Simulation summary

Task: estimate the HSE06 on r2SCAN geometries result for an O atom (bonded to 1 In, 1 Ga and 1 Zn; 3.04 Å from the defect) at interstitial H (charge -1; as H on metal; nearest metals In at 1.8 Å, In at 2.9 Å, Zn at 3.3 Å, In at 3.4 Å and Zn at 3.5 Å) in low-density a-InGaZnO<sub>4</sub> model with ρ = 5.24 g·cm⁻³ (remark: such values missed their lab check; a learned potential made the glass; usually not the lowest form at this charge).
Answer: nuclear quadrupole coupling constant C_Q of ¹⁷O 5.06 MHz